Computed values

| Compound | Symmetry | Method | Result |
|---|---|---|---|
| SrNpN3 | C2/m | r2SCAN | distance between the nearest neptunium and nitrogen atoms 1.86 angstrom; distance between the nearest strontium and nitrogen atoms 2.69 angstrom |
| Li2MnNpS4 | P2/m | r2SCAN | mean atoms-in-molecules (AIM) charge on Li 0.91 e; mean atoms-in-molecules (AIM) charge on Mn 1.29 e; mean atoms-in-molecules (AIM) charge on Np 2.02 e; mean atoms-in-molecules (AIM) charge on S -1.28 e |